{"compound": "reaction 3 Rh(acac)3(g) + 4 SiH3CH3(g) → Rh3Si4(s) + 9 CH3CCH(g) + 35/4 CH2CO(g) + 9/2 CO(g) + 12 H2(g) + 19/4 H2O(g)", "system": "acac: acetylacetonate", "method": "optB88-vdW//rev-vdW-DF2", "remark": "this method missed its lab check, putting depositions too far uphill", "ZPE-uncorrected reaction energy (electronic energies only) [eV]": 33.45, "Δ_rG at 200 °C, p_i = 1 bar for every gas [eV]": 6.21, "Δ_rG at 300 °C, p_i = 1 bar for every gas [eV]": 1.30, "Δ_rG at 400 °C, p_i = 1 bar for every gas [eV]": -3.59}
{"compound": "reaction 2/3 Ru3(CO)12(g) + 3 SiH4(g) → Ru2Si3(s) + 8 CO(g) + 6 H2(g)", "method": "RPBE//rev-vdW-DF2", "remark": "this method missed its lab check, putting depositions too far uphill", "ZPE-uncorrected reaction energy (electronic energies only) [eV]": 2.51, "Δ_rG at 200 °C, p_i = 1 bar for every gas [eV]": -4.62, "Δ_rG at 300 °C, p_i = 1 bar for every gas [eV]": -5.96, "Δ_rG at 400 °C, p_i = 1 bar for every gas [eV]": -7.30}